## NaAlSe<sub>2</sub> (space group I-42d, no. 122), under uniaxial strain of -1.6% in the [110] direction
HSE06 results
conduction-band effective mass: 0.24 m0

## CsRbAgBi (space group Amm2, no. 38)
SCAN results
conduction-band effective mass: 0.20 m0

## C<sub>3</sub>BrN (space group P2<sub>1</sub>/m, no. 11), under 3 GPa pressure
HLE16 results
conduction-band effective mass: 1.35 m0

## ordered InBr<sub>0.8</sub>I<sub>0.2</sub> (space group C2/m, no. 12)
PBEsol results
remark: doubtful
conduction-band effective mass: 0.22 m0

## NaCaIrH<sub>6</sub> (space group P4<sub>2</sub>/mmc, no. 131)
r²SCAN results
remark: doubtful
conduction-band effective mass: 0.54 m0

## Zn<sub>2</sub>HgS<sub>2</sub>Te (space group I-4m2, no. 119), under 6 GPa pressure
LMBJ results
conduction-band effective mass: 0.21 m0

## Al<sub>3</sub>Ga<sub>3</sub>S<sub>6</sub>TeSe<sub>2</sub> (space group Cm, no. 8)
HSE06 results
conduction-band effective mass: 0.27 m0

## Ba<sub>3</sub>Mg<sub>4</sub>Zn<sub>2</sub>Sb<sub>6</sub> (space group P31m, no. 157)
r²SCAN results
remark: doubtful
conduction-band effective mass: 0.32 m0

## InAl3P3Sb (space group Pmm2), +1% uniaxial strain along [001]
LDA results
remark: doubtful
conduction-band effective mass: 0.30 m0

## CO<sub>2</sub> (space group Pbcn, no. 60), under 6 GPa pressure
rVV10 results
conduction-band effective mass: 0.87 m0

## Cs2HI (space group P4/mbm), +0.5% biaxial strain in the (001) plane
MS2 results
conduction-band effective mass: 0.70 m0

## Nb<sub>2</sub>MoO<sub>8</sub> (space group Cmm2, no. 35)
r²SCAN results
conduction-band effective mass: 1.53 m0

## C3H5N9 (space group P-1), -1.5% biaxial strain in the (001) plane
r2SCAN+D3(BJ) results
conduction-band effective mass: 2.33 m0

## ordered ZnSe<sub>0.5</sub>S<sub>0.5</sub> (space group Pmc2<sub>1</sub>, no. 26)
HLE17 results
conduction-band effective mass: 0.20 m0

## AsFCl₂ (space group #8), external pressure of 1 GPa
r2SCAN+D3(BJ) results
remark: doubtful: it relaxed to a cell whose proportions differ from the given one's by over 8%
conduction-band effective mass: 0.96 m0

## Pb<sub>2</sub>Cd<sub>3</sub>SeTe<sub>4</sub> (space group Cm, no. 8)
PBEsol results
conduction-band effective mass: 0.60 m0

## Fr3K2AgSbP (space group R3m)
r²SCAN results
conduction-band effective mass: 0.18 m0

## KYIn<sub>2</sub>Cl<sub>6</sub> (space group R3, no. 146)
PBEsol results
remark: doubtful
conduction-band effective mass: 1.08 m0

## Cs<sub>2</sub>PdF<sub>3</sub>Br (space group Amm2, no. 38)
vdW-DF2 results
remark: doubtful: it relaxed to a cell whose proportions differ from the given one's by over 8%
conduction-band effective mass: 1.66 m0

## ordered In<sub>0.875</sub>Ga<sub>0.125</sub>Se<sub>0.5</sub>S<sub>0.5</sub> (space group P3m1, no. 156), under biaxial strain of +3% in the (0001) plane, other dimensions fixed
r2SCAN+D3(BJ) results
conduction-band effective mass: 0.18 m0

## C<sub>4</sub>H<sub>6</sub>N<sub>6</sub>S<sub>3</sub> (space group C2/c, no. 15)
rVV10 results
remark: doubtful
conduction-band effective mass: 5.92 m0

## LiLuO<sub>2</sub> (space group I4<sub>1</sub>/amd, no. 141)
AM05 results
conduction-band effective mass: 0.42 m0

## SrCu<sub>2</sub>O<sub>2</sub> (space group I4<sub>1</sub>/amd, no. 141), under uniaxial strain of +2.25% in the [110] direction
LDA results
remark: doubtful: the differences between the cells may be largely numerical noise or rounding
conduction-band effective mass: 1.17 m0

## C<sub>10</sub>H<sub>8</sub>Cl<sub>2</sub>F<sub>2</sub>N<sub>2</sub>Pt (space group P-1, no. 2), under 0.5 GPa pressure
r2SCAN+D3(BJ) results
conduction-band effective mass: 2.16 m0

## ZrMo2O8 (space group P-3m1)
r2SCAN+rVV10 results
conduction-band effective mass: 0.86 m0

## Pb<sub>3</sub>Cd<sub>2</sub>S<sub>5</sub> (space group I4/mmm, no. 139)
HSE06 results
remark: doubtful
conduction-band effective mass: 0.27 m0

## Li2SnO3 (space group Cmc21)
LDA results
conduction-band effective mass: 0.45 m0

## γ-TeO<sub>2</sub>, under uniaxial strain of +1% in the [001] direction
rVV10 results
conduction-band effective mass: 0.62 m0

## LiAlS<sub>2</sub> (space group I-42d, no. 122)
r²SCAN results
conduction-band effective mass: 0.42 m0

## C2H8CaN2O4Te2 (space group P21/c), at 8 GPa
r2SCAN+rVV10 results
conduction-band effective mass: 1.84 m0

## Cs<sub>3</sub>AuGe<sub>4</sub> (space group Pmmn, no. 59), under uniaxial strain of -1.5% in the [010] direction
r²SCAN results
conduction-band effective mass: 0.68 m0

## CuPS<sub>3</sub> (space group P4<sub>2</sub>/mnm, no. 136), under 1 GPa pressure
HSE06 results
conduction-band effective mass: 1.26 m0